DFT results

Bi2GaLa5 (Pbam, orthorhombic) by r2SCAN -> T_Curie 359 K, mean-field ordering temperature 538 K, θCW 537 K, bandwidth of the spin-wave dispersion 489 meV
Pb3Sr2O8 (C2/m, monoclinic) by r2SCAN -> electron effective mass m* 0.39 m₀